Simulation summary

formula & case & theory & remark & Hf 4f7/2 BE shift from the substrate signal [eV] \\
\hline
aminated monoclinic HfO2(001), with 3.8 bridging NH2 and 3.8 bridging OH per nm² & surface Hf atom (bonded to 5 O and N, and to O of the adsorbate; 1.2 Å below the adsorbate-free surface's top heavy atom) beside the adsorbed product of the step N-H* + MoO2Cl2 → N-MoO2Cl* + HCl, coverage 0.95 per nm² & HSE06 ΔSCF on r2SCAN+rVV10 geometries & its lab check passed, but had no case like this; the surface is metastable, as it has a lower form; the product may have lower forms; less sure for a transition metal in a compound & -0.30 \\